{"compound": "Rb₂VBr₄Cl₂", "space_group": "I4/mmm", "method": "r²SCAN+U+rVV10", "net moment [μB per atom]": 0.00}
{"compound": "La₈Ru₂In", "space_group": "C2/m", "method": "DFT (r2SCAN)", "net moment [μB per atom]": 0.00}
{"compound": "Ti₆SiTe₂", "space_group": "P-62m", "method": "DFT (r2SCAN)", "net moment [μB per atom]": 0.27}
{"compound": "Pt2NiIn", "space_group": "I4/mmm", "method": "DFT (r2SCAN)", "net moment [μB per atom]": 0.24}
{"compound": "Sc₆AlSb₂", "space_group": "P-62m", "method": "DFT (r2SCAN)", "net moment [μB per atom]": 0.64}
{"compound": "C₂₀H₁₄CuN₁₀O₁₄S₄", "space_group": "P-1", "method": "r²SCAN+rVV10", "net moment [μB per atom]": 0.02}
{"compound": "CuZn2F8", "space_group": "P-1", "method": "r²SCAN+rVV10", "net moment [μB per atom]": 0.00}
{"compound": "YbPu(BO₃)₂", "space_group": "R-3", "method": "DFT (r2SCAN)", "net moment [μB per atom]": 0.40}
{"compound": "Cu₅PuBr₁₂", "space_group": "C2/m", "method": "r²SCAN+rVV10", "net moment [μB per atom]": 0.17}
{"compound": "Zr₂CoPdCu", "space_group": "P2₁/m", "method": "DFT (r2SCAN)", "net moment [μB per atom]": 0.00}
{"compound": "Ag₃MnPd₃O₈", "space_group": "C2/m", "method": "DFT (r2SCAN)", "net moment [μB per atom]": 0.27}
{"compound": "Y₃FeB₇", "space_group": "Cmcm", "method": "DFT (r2SCAN)", "net moment [μB per atom]": 0.05}